First-principles data

- pyrochlore lutetium titanate, compare: structure: GGA-PBEsol V0 (PBEsol) 11.24 Å³ per atom, PBEsol formation enthalpy ΔHf at 0 K -3.365 eV/atom
- triclinic AsP3S6 (P-1, #2): HSE06+D3 formation energy per atom -0.17 eV/atom
- tetragonal Mg4MnTe5(210) slab (I-4, #82), against: CdTe: band alignment (HSE06, as a correction to r2SCAN+rVV10) ΔEc relative to CdTe (HSE06, most stable surface) 1.06 eV, VBO for holes coming from CdTe (HSE06, most stable face) 0.36 eV, HSE06 min(CBO, VBO) vs. CdTe 0.36 eV
- monoclinic NbS2I2 (C2/m, #12): the study of doping limits (r2SCAN+rVV10, against HSE06's band edges) p-type Fermi-level pinning energy above the valence-band maximum -0.36 eV, n-type doping limit below the conduction band minimum -0.22 eV